Calculated properties

orthorhombic RbYMgTe<sub>3</sub> in Cmcm by r²SCAN+rVV10 => mean Bader basin volume (Rb) 29.8 Å³, mean Bader basin volume (Y) 16.6 Å³, mean Bader basin volume (Mg) 7.0 Å³, mean Bader basin volume (Te) 52.8 Å³
double perovskite LiNd<sub>2</sub>IrO<sub>6</sub> by DFT (r2SCAN) => mean Bader basin volume (Li) 2.9 Å³, mean Bader basin volume (Nd) 15.8 Å³, mean Bader basin volume (Ir) 11.0 Å³, mean Bader basin volume (O) 12.5 Å³
Hf3Cu2Al4 in C2/m by DFT (r2SCAN) => mean Bader basin volume (Hf) 15.8 Å³, mean Bader basin volume (Cu) 20.3 Å³, mean Bader basin volume (Al) 15.4 Å³
hexagonal Gd<sub>3</sub>MnGaS<sub>7</sub> in P6<sub>3</sub> by DFT (r2SCAN) => mean Bader basin volume (Gd) 16.7 Å³, mean Bader basin volume (Mn) 10.7 Å³, mean Bader basin volume (Ga) 11.5 Å³, mean Bader basin volume (S) 26.0 Å³
TlAlV2O8 in C2/m by DFT (r2SCAN) => mean Bader basin volume (Tl) 15.4 Å³, mean Bader basin volume (Al) 3.2 Å³, mean Bader basin volume (V) 7.6 Å³, mean Bader basin volume (O) 14.6 Å³
orthorhombic CsLu<sub>2</sub>F<sub>7</sub> in Cmmm by DFT (r2SCAN) => mean Bader basin volume (Cs) 34.3 Å³, mean Bader basin volume (Lu) 11.5 Å³, mean Bader basin volume (F) 15.7 Å³
rhombohedral TlAg<sub>2</sub>AlF<sub>6</sub> in R-3 by DFT (r2SCAN) => mean Bader basin volume (Tl) 26.2 Å³, mean Bader basin volume (Ag) 20.0 Å³, mean Bader basin volume (Al) 3.0 Å³, mean Bader basin volume (F) 13.0 Å³
monoclinic BaIn<sub>2</sub>Sn<sub>8</sub> in C2/m by DFT (r2SCAN) => mean Bader basin volume (Ba) 31.6 Å³, mean Bader basin volume (In) 27.3 Å³, mean Bader basin volume (Sn) 31.1 Å³
rhombohedral LaYMg<sub>2</sub>Au<sub>4</sub> in R-3m by DFT (r2SCAN) => mean Bader basin volume (La) 22.1 Å³, mean Bader basin volume (Y) 15.0 Å³, mean Bader basin volume (Mg) 6.9 Å³, mean Bader basin volume (Au) 31.4 Å³
orthorhombic Li<sub>2</sub>PtPoO<sub>6</sub> in Pnn2 by DFT (r2SCAN) => mean Bader basin volume (Li) 3.0 Å³, mean Bader basin volume (Pt) 12.2 Å³, mean Bader basin volume (Po) 12.8 Å³, mean Bader basin volume (O) 13.4 Å³
GeNbS3 in Pnma by r²SCAN+rVV10 => mean Bader basin volume (Ge) 20.7 Å³, mean Bader basin volume (Nb) 12.3 Å³, mean Bader basin volume (S) 26.0 Å³
Zr2VB6 in P6/mmm by DFT (r2SCAN) => mean Bader basin volume (Zr) 11.4 Å³, mean Bader basin volume (V) 9.5 Å³, mean Bader basin volume (B) 9.0 Å³
orthorhombic RbBeCl<sub>3</sub> in Cmc2<sub>1</sub> by r²SCAN+rVV10 => mean Bader basin volume (Rb) 28.1 Å³, mean Bader basin volume (Be) 1.8 Å³, mean Bader basin volume (Cl) 31.9 Å³
orthorhombic Y<sub>3</sub>MgCu<sub>3</sub> in Cmcm by DFT (r2SCAN) => mean Bader basin volume (Y) 18.4 Å³, mean Bader basin volume (Mg) 10.8 Å³, mean Bader basin volume (Cu) 28.2 Å³
Pb2YInS5 in Cmc21 by r²SCAN+rVV10 => mean Bader basin volume (Pb) 24.4 Å³, mean Bader basin volume (Y) 14.4 Å³, mean Bader basin volume (In) 17.2 Å³, mean Bader basin volume (S) 27.9 Å³
monoclinic Y<sub>3</sub>Cu<sub>4</sub>Al<sub>7</sub> in C2/m by DFT (r2SCAN) => mean Bader basin volume (Y) 15.7 Å³, mean Bader basin volume (Cu) 20.6 Å³, mean Bader basin volume (Al) 16.6 Å³
monoclinic Na<sub>2</sub>BaFeV<sub>2</sub>O<sub>8</sub> in C2/m by r²SCAN+U => mean Bader basin volume (Na) 9.1 Å³, mean Bader basin volume (Ba) 23.3 Å³, mean Bader basin volume (Fe) 9.1 Å³, mean Bader basin volume (V) 7.3 Å³, mean Bader basin volume (O) 15.8 Å³
orthorhombic Y<sub>4</sub>GaS<sub>2</sub> in Cmcm by DFT (r2SCAN) => mean Bader basin volume (Y) 18.4 Å³, mean Bader basin volume (Ga) 39.0 Å³, mean Bader basin volume (S) 27.2 Å³
Sr3Ti2O6 in Immm by r²SCAN+U => mean Bader basin volume (Sr) 16.5 Å³, mean Bader basin volume (Ti) 10.3 Å³, mean Bader basin volume (O) 14.2 Å³
tetragonal NaSr<sub>2</sub>BiO in P4/mmm by r²SCAN+rVV10 => mean Bader basin volume (Na) 9.7 Å³, mean Bader basin volume (Sr) 19.7 Å³, mean Bader basin volume (Bi) 56.8 Å³, mean Bader basin volume (O) 18.7 Å³
cubic Ca<sub>3</sub>YAs<sub>3</sub> in P2<sub>1</sub>3 by DFT (r2SCAN) => mean Bader basin volume (Ca) 14.3 Å³, mean Bader basin volume (Y) 17.0 Å³, mean Bader basin volume (As) 38.2 Å³
monoclinic CaPd<sub>3</sub>P<sub>2</sub> in C2/m by DFT (r2SCAN) => mean Bader basin volume (Ca) 13.1 Å³, mean Bader basin volume (Pd) 17.1 Å³, mean Bader basin volume (P) 17.6 Å³
monoclinic BiSc<sub>4</sub>Te<sub>2</sub>Se in P2/m by DFT (r2SCAN) => mean Bader basin volume (Bi) 38.8 Å³, mean Bader basin volume (Sc) 12.5 Å³, mean Bader basin volume (Te) 38.6 Å³, mean Bader basin volume (Se) 31.2 Å³
Sn3Sb8 in R-3m by r²SCAN+rVV10 => mean Bader basin volume (Sn) 26.4 Å³, mean Bader basin volume (Sb) 30.9 Å³